Simulation summary

At the r2SCAN level, chalcopyrite CuBSe2 in I-42d shows a modulus of rigidity of 54 GPa and an elastic modulus (E) of 137 GPa.
According to r2SCAN, BCT-zinc(II) oxide has an electronic contribution to the dielectric constant from r2SCAN of 4.21. Measurements on ZnO (wurtzite, P63mc) find an electronic permittivity of 3.73 (300 K, square of refractive index).
According to PBEsol, Li4PbBi3 in I4/mmm has an E_form of -0.38 eV/atom.
At the Boltzmann equation in PET-MAD, on a structure that the potential relaxed and DFT didn't level, CaMgBeSb2 in P3m1 (temperature: 300, grain: 50) shows a relative coherence contribution to the lattice thermal conductivity at 300 K (BTE, machine-learned potential) of 3.16 %, a 4ph share of the total scattering rate of heat-carrying phonons at 300 K (phonon BTE with an ML potential) of 8.3 %, a phonon mean-free-path at a normalised accumulated thermal conductivity of 0.5 at 300 K (Peierls–Boltzmann equation, ML interatomic potential) of 39.9 nm, a κph(300 K) along a from Boltzmann transport with a machine-learned force field of 3.35 W/m·K, a lattice thermal conductivity along the b axis at 300 K from the Boltzmann transport equation with a machine-learning potential of 3.35 W/m·K and a κL along c at 300 K (MLIP-BTE) of 2.94 W/m·K.
At the r2SCAN level, the (111) facet of SrNiH3 in Pm-3m, cubic (no spin) shows a work function φ of 2.15 eV.
According to r2SCAN+rVV10, the (11-20) facet of Bi4CuRh4SnIr3Te3Se8 in R3, rhombohedral (remark: may be polar) has an E_surf of 1.13 J/m2.
According to HSE06, Hf2TiO6 in I41/a, tetragonal has a computed minimum vertical gap between the valence and conduction bands of 5.13 eV.
At the r2SCAN level, MgAs2 in I4122 shows a bulk modulus K of 42 GPa.
According to r2SCAN+rVV10, the (102) facet of In4As3Te in I-42m, tetragonal has an E_surf of 0.49 J/m2.
At the r2SCAN level, AgZnGaS3 in Cm, monoclinic shows a volume of 20.9 Å3/atom.
At the PBEsol level, TiMo4N3 in P21/m, monoclinic shows a logarithmically averaged phonon energy ħω_log of 19.8 meV, a London magnetic penetration depth of the defect-free crystal of 69 nm, a clean-limit coherence length of 27 nm, a relative spread of the superconducting gap Δk across the Fermi surface of 36 % and a λep⟨(ħω)²⟩ of 751 meV².
At the PBEsol level, BaAg9 in C2/m shows a volume of 21.4 Å3/atom.
According to r2SCAN, MgPt3O6 in Cmmm, orthorhombic has a modulus of rigidity of 78 GPa and an elastic modulus (E) of 209 GPa.
At the r2SCAN level, the (311) surface of Ba2HgTaO6 in Fm-3m shows an E_surf of 0.86 J/m2.
According to r2SCANh, tristrontium tungstate in P21/c, monoclinic has a computed minimum vertical gap between the valence and conduction bands of 4.55 eV, a mass density of 6.15 g/cm^3 and a formation energy ΔEcp relative to the most competing phases of 6 meV/atom.
At the r2SCAN level, B8 aluminium phosphide shows an E_form of -0.44 eV/atom. As measured, AlP (zinc blende, F-43m) has a formation enthalpy of -167 kJ/mol (298 K).
At the the Boltzmann equation for a metal (on r2SCAN's electron-phonon coupling, with PBEsol's spin-orbit correction) level, Sc4Sb3Se in Cmmm, orthorhombic shows a conduction-electron mean free path at 300 K calculated with r2SCAN plus any correction for spin-orbit interaction of 11.5 nm, a phonon-limited electrical resistivity at 300 K (r2SCAN, including any spin-orbit correction) of 22.50 uOhm cm, a 300 K resistivity of 8-nm-wide square nanowires from r2SCAN, corrected for spin-orbit interaction where applicable of 38.4 uOhm cm, a Drude momentum relaxation time of electrons at 300 K in r2SCAN, with any spin-orbit coupling correction included of 18.2 fs, a r2SCAN electrical resistivity anisotropy ratio (max/min, including any SOC correction) of 1.07 and a minimum over directions of the phonon-limited resistivity ρ at 300 K (r2SCAN, with SOC correction if any) of 21.56 uOhm cm.
At the r2SCAN level, NaTiO2 in P63/mmc, hexagonal shows a transparency bandwidth above the lowest plasmon energy of 3.02 eV, a width of the hyperbolic energy window of 0.85 eV, a CIE 1976 a,b chroma of 32, a lightness in CIE L*a*b* colour space of 31, an a* of 32 and a b* of -3.
According to r2SCAN, MgNbCoB6 in Pmma (spin-orbit: if heavy) has an Allen-Dynes logarithmic average frequency ωln (r2SCAN, any SOC correction included) of 47.9 meV, a r2SCAN London penetration depth λL in the clean limit, including any SOC correction of 74 nm, a ξ_clean (r²SCAN, incl. spin-orbit coupling correction, if any) of 1009 nm and a product λ⟨ω²⟩ of EPC constant and mean square phonon frequency in r2SCAN, with any SOC correction of 1321 meV².
At the r2SCAN, Reuss's bound at 300 K level, boron nitride in Amm2, orthorhombic shows a BR (300 K, r2SCAN) of 240.9 GPa. Measurements on BN (cubic, F-43m) find a bulk modulus of 370 GPa.
At the Boltzmann equation in r2SCAN level, ZnGaGeN3 in C2221 (temperature: 300) shows a r²SCAN-calculated mean κph at 300 K of 71.9 W/m·K, a lowest directional κL at 300 K (r2SCAN, phonon BTE) of 66.98 W/m·K, a ratio of maximum to minimum directional lattice thermal conductivity at 300 K from the Boltzmann transport equation with the r2SCAN functional of 1.14, an average phonon linewidth-to-frequency ratio at 300 K from the Boltzmann transport equation with r2SCAN of 0.45 % and a fractional contribution of intermode tunnelling to κph at T = 300 K from the phonon Boltzmann equation in r2SCAN of 0.59 %.
According to r2SCAN+U, titanium sesquioxide in Pbcn, orthorhombic has an E_form of -3.13 eV/atom. As measured, Ti2O3 (β, R-3c) has a formation enthalpy of -1520.9 kJ/mol (298 K).
At the r2SCAN+rVV10 level, Pt3Pb2Sb in Cmcm, orthorhombic shows an E_form of -0.35 eV/atom.
According to r2SCAN+rVV10, Lu3AsSeS in Imm2 has a reflectance difference between polarizations at 633 nm of 7 points and an a* − b* of 38.